Computed values

At the r²SCAN level, the (110) facet of ZrTiMoPd (#216) (film thickness 4.5 Å) shows an average nearest-neighbor distance of 2.567 Å, a film thickness measured between the outermost atomic centers of 2.527 Å and a minimum distance between any two atoms of 2.502 Å.
At the r²SCAN level, the (110) facet of MoAs2 (#12) (film thickness 9.1 Å) shows an average nearest-neighbor distance of 2.531 Å, a film thickness measured between the outermost atomic centers of 8.326 Å and a minimum distance between any two atoms of 2.430 Å.
According to GGA-PBEsol, a (001) film of CuBiO3 (about 13 Å thick (on the ordered crystal's own axes), with Sb for the outermost Bi) has an average nearest-neighbor distance of 1.887 Å, a thickness between the outermost atoms of 11.05 Å and a distance from a substituent to the closest unsubstituted atom of the slab of 2.018 Å.
At the r²SCAN level, the (110) surface of Ir2InGa (P4/mmm) (10.5 Å film) shows an average nearest-neighbor distance of 2.624 Å, a film thickness measured between the outermost atomic centers of 9.002 Å and a minimum distance between any two atoms of 2.524 Å.
According to HSE, the (010) surface of SrLaCuSe3 (P21/m) (10.3 Å film) has an average nearest-neighbor distance of 2.678 Å, a film thickness measured between the outermost atomic centers of 10.54 Å and a minimum distance between any two atoms of 2.390 Å.
At the r²SCAN level, the (100) facet of TaWO4 (#31) (film thickness 8.3 Å) shows an average nearest-neighbor distance of 1.923 Å, a film thickness measured between the outermost atomic centers of 7.295 Å and a minimum distance between any two atoms of 1.835 Å.
According to HSE, the (010) facet of Hg2ZnS3 (#36) (film thickness 10.5 Å) has an average nearest-neighbor distance of 2.374 Å, a film thickness measured between the outermost atomic centers of 8.844 Å and a minimum distance between any two atoms of 2.235 Å.
At the GGA-PBEsol level, the (100) facet of Ga3Al2Sb5 (#5) (film thickness 4.8 Å) shows an average nearest-neighbor distance of 2.705 Å, a film thickness measured between the outermost atomic centers of 4.101 Å and a minimum distance between any two atoms of 2.642 Å.
According to HSE, the (010) facet of CsRbPdSe2 (#44) (film thickness 7.6 Å) has an average nearest-neighbor distance of 2.813 Å, a film thickness measured between the outermost atomic centers of 6.269 Å and a minimum distance between any two atoms of 2.503 Å.
According to HSE, the (001) surface of Ca2LaSbO6 (P21/c) (8.2 Å film) has an average nearest-neighbor distance of 2.066 Å, a film thickness measured between the outermost atomic centers of 7.541 Å and a minimum distance between any two atoms of 1.897 Å.
According to HSE06+D3, an isolated sheet of Pt2S3Se (#12) (1 ML) has an average nearest-neighbor distance of 2.389 Å, a thickness between the outermost atoms of 2.904 Å, a lattice constant a of 3.549 Å and a unit-cell parameter b of 12.29 Å.
According to r²SCAN, the (10-10) facet of HfPtAl (#189) (film thickness 18.4 Å) has an average nearest-neighbor distance of 2.644 Å, a film thickness measured between the outermost atomic centers of 16.71 Å and a minimum distance between any two atoms of 2.550 Å.